DFT results

crystal; system; functional; remark; E(host + dissolved gas) − E(host) − E(free gas) [eV]
amorphous porous organosilicate (SiCOH) with a 2:3 molar ratio of methyl groups to silicon (Si27C18O45H54 structural model); one Ne atom, at one cell's lowest site, centred 2.69 Å from the nearest atom of the undisturbed glass, closest contact Ne to H 2.75 Å; rev-vdW-DF2 on r2SCAN+rVV10 geometries; "not checked against measurements; the glass is a bond-switching model"; -0.09